Calculated properties

- amorphous HfO$_{2}$ surface with an OH density of 6.7 nm⁻², reaction O-H* + SiH3Cl → O-SiH3* + HCl, in-plane cell area 1.19 nm², pressure of the gas 10 Pa: transition-state theory on HSE06-D3(BJ)//r²SCAN+rVV10 (remark: not checked against measurements; one patch of a glass that a learned potential made; other bonds change too) E$_{a}$,des of the gaseous product at 250 °C (Arrhenius) 0.31 eV, log10 of the desorption rate constant of the gaseous product in s⁻¹ at 250 °C 12.2
- clean TiN(100) surface, reaction [C5H4N]* + Mo(CO)6 → [C5H4N]Mo(CO)5* + CO at a full inhibitor layer of pyridine (bound by pyridine → C5H4N* + ½ H2; 4.5 per nm²), slab cell with a surface area of 1.78 nm²: r²SCAN+rVV10 (remark: not checked against measurements; from a constrained structure, not a true saddle) ΔE$_{TS}$ (vs. separated reactants) 4.94 eV